Within r²SCAN, Ni₃CoMn₄Ge₄ in Pm is found to have a V/N of 13.3 Å^3/atom.
InCu₄ in I4/m was studied in r²SCAN, where its real dielectric function ε_1(633 nm) equals -11 and its ε″(633 nm) equals 1.9.
PuNp₂Rb₃Se₆ in C2/m was studied in r2SCAN+rVV10, where its mean Bader effective charge Q_B of Rb equals 0.79 e, its mean Bader effective charge Q_B of Np equals 1.81 e, its mean Bader effective charge Q_B of Pu equals 1.73 e and its mean Bader effective charge Q_B of Se equals -1.28 e.
Within r²SCAN, Pb₂Cd₂RbCs₃ in Pm is found to have a V/N of 46.8 Å^3/atom.